{"formula": "gaseous IrI(CO)3", "case": "name: tricarbonyliodoiridium", "xc": "r²SCAN-D4//ωB97X-D3(BJ)", "remark": "not checked against measurements", "ionization energy without geometry relaxation [eV]": 8.65, "adiabatic ionisation potential (AIP) [eV]": 8.64, "AEA [eV]": 2.02}
{"formula": "otherwise H-covered Si(110)", "case": "reaction B(CH3)3(g) → B(CH3)2* + CH3* (dissociative adsorption) at two bonded surface atoms (bare Si and bare Si), 1.25 nm² cell", "xc": "r²SCAN+rVV10", "zero-point energy correction to the activation energy from the adsorbed state [eV]": -0.04, "difference in zero-point energy between the transition state and the separated reactants [eV]": -0.04, "ΔE_ZPE of adsorption, prior to reaction [eV]": 0.00, "change in zero-point energy from the separated reactants to the product [eV]": 0.02}
{"formula": "wz-AlN with a cation-site Cr concentration of 25%", "case": "unstressed, one Al36Cr12N48 SQS, +P to −P along the lowest unconstrained path located, 48 f.u. switched", "xc": "GGA-PBEsol", "remark": "not checked against measurements; a structure has almost no gap, so the k-mesh may be too coarse; an electronic state is unsure", "ΔEsw (switching barrier) [meV per formula unit]": 87.3}
{"formula": "monoclinic ZrO2", "sg": "P2_1/c", "case": "N at an interstitial site, charge +2, spin 1/2, about C1 symmetry, nucleus: Zr with 7 O at 2.04 to 2.46 Å, 3.3 Å from the atom with the most spin", "xc": "DD-PBE0 on HSE06 geometries", "remark": "the isotropic part lacks core polarization", "⁹¹Zr anisotropic hyperfine coupling constant b (A∥ = a + 2b) [MHz]": -1.39}
{"formula": "transition state of the gas-phase reaction Si(CH3)3(N(CH3)2) + Si(OH)(CH3)(OSiH3)2 → Si(CH3)(OSiH3)2(OSi(CH3)3) + HN(CH3)2", "case": "singlet path; second reactant: a molecular model of a silanol beside a methyl; surface modeled: a low-k organosilicate", "xc": "ωB97X-D3(BJ)", "length of the developing hydrogen–nitrogen bond [angstrom]": 1.05, "Mayer bond index for the forming H-N bond": 0.82}
{"formula": "non-crystalline In–Ga–Zn oxide with [In]:[Ga]:[Zn] = 2:1:1", "case": "Ga atom (bonded to 4 O; 3.53 Å from the defect) at interstitial H (charge +1; as a hydroxyl; nearest metals Zn at 2.2 Å, Ga at 2.4 Å, Zn at 2.4 Å, In at 2.6 Å and In at 2.8 Å)", "xc": "r²SCAN", "remark": "such values missed their lab check; a learned potential made the glass", "NQCC C_Q for Ga-71 [MHz]": 20.7, "electric-field-gradient (EFG) asymmetry η": 0.49}
{"formula": "L12 LaSn3", "sg": "Pm-3m", "xc": "r²SCAN + Boltzmann transport", "remark": "this method missed its lab check; the lattice has imaginary phonons at 295 K in one or more functionals", "phonon-limited electrical resistivity at 295 K [μΩ cm]": 26.8, "phonon-limited electrical resistivity at 373 K [μΩ cm]": 33.7, "phonon-limited electrical resistivity at 673 K [μΩ cm]": 59.1}
{"formula": "wurtzite Al0.75Sc0.25N with La on 12.5% of the cation sites", "case": "stress-free, one quasi-random Al30Sc12La6N48 cell", "xc": "GGA-PBEsol", "remark": "the same calculation in r2SCAN+rVV10 missed its lab check", "kt² [%]": 16.0}
{"formula": "Ag single atom + 2 V_S (adjacent, both top layer) in free-standing 1H-MoS2 monolayer", "xc": "HSE06+rVV10 on r²SCAN+rVV10 geometries", "remark": "not checked against measurements", "energy barrier for penetration through the sheet from above, measured from the landing site [eV]": 5.43, "through-sheet diffusion barrier from below, starting at the landing site [eV]": 4.09}
{"formula": "h-BN", "sg": "P6_3/mmc", "case": "B-site Ru", "xc": "r²SCAN+rVV10", "remark": "this charge state isn't settled", "Q_Bader(Ru), q = -3 [e]": 0.49}
{"formula": "gaseous Sb(CF3)2", "case": "name: bis(trifluoromethyl)antimony", "xc": "binary-encounter-Bethe (BEB) theory on Hartree-Fock orbitals with an ωB97M-V threshold", "remark": "not checked against measurements", "maximum total ionisation cross section by electron impact [Å²]": 11.6, "electron energy at which the ionization cross section peaks [eV]": 106}
{"formula": "fluorinated (-111) surface of monoclinic HfO2 with 18.3 F atoms per nm²", "case": "reaction Hf* + F* + NH3(g) → Hf(NH2)* + HF(g) at a top Hf atom (originally bonded to already come out onto the surface, 6.3 Å from its site, and has 6 F), rebuilt surface geometry, in-plane cell area 1.31 nm²", "xc": "HSE06-D3(BJ)//r²SCAN+rVV10", "remark": "not checked against measurements; the surface has many rebuilt forms, and lower ones may exist; the surface is metastable, as it has a lower form", "reaction energy ΔE for taking up the ligand [eV]": 0.77}